Simulation summary

Within BEEF-vdW, a substitutional tantalum impurity at the niobium site in CN5NbZr5 in P4/mmm (1 in 4) is found to have a substitution energy of 0.29 eV.
Within SevenNet-l3i5 (machine-learned potential), Rb substituting for Ba (next to 6 Ba, 3 Pt and 4 Si) in Ba2PtSi in Amm2 (1 in 16) (remark: doubtful: it relaxed to a cell whose proportions differ from the given one's by over 8%) is found to have a substitution energy of 0.89 eV.
Within HSE06 hybrid DFT, Si substituting for Al in RuNiGaAl in Pmmm (1 in 8) is found to have a substitution energy of 0.75 eV.
A substitutional indium impurity at the yttrium site in B6Y in Pm-3m (1 in 8) was studied in r2SCAN meta-GGA, where its substitution energy equals 4.11 eV.
Within GGA-PBEsol, a substitutional manganese impurity at the silicon site (10-fold site) in Si3Ta5 in Fmmm (1 in 12) is found to have a substitution energy of 2.20 eV.
Cr substituting for Nb (site 1 of 3) in Nb3MoAl2C2 in P3m1 (1 in 12) was studied in GGA-PBEsol, where its substitution energy equals 1.19 eV.
Within rMS-RPBEl, a substitutional gold impurity at the copper site in chalcostibite CuS2Sb (1 in 8) (remark: doubtful: it includes the strain energy of another functional's geometry) is found to have a substitution energy of 0.92 eV.
Fe substituting for Cr (site 1 of 2) in CaCrF5 in C2/m (1 in 4) was studied in HSE06 hybrid DFT (remark: doubtful: it includes the strain energy of another functional's geometry), where its substitution energy equals 1.63 eV.
Within r2SCAN+rVV10, a substitutional zinc impurity at the aluminum site (site 2 of 5) in Al5As7In2 in Cm (1 in 15) is found to have a substitution energy of 1.33 eV.
Within MACE-MPA-0 (machine-learned potential), a substitutional silver impurity at the copper site in Ba4CuMg2Rh in P-6m2 (1 in 4) is found to have a substitution energy of -0.48 eV.
A substitutional zinc impurity at the antimony site (site 1 of 2) in GeSb2Te4 in R3m (1 in 8) was studied in SevenNet-0 (machine-learned potential) (remark: doubtful: it includes the strain energy of another functional's geometry), where its substitution energy equals -0.13 eV.
A substitutional tin impurity at the aluminum site in Heusler AlNbRu2 (1 in 8) was studied in GGA-PBEsol, where its substitution energy equals 1.35 eV.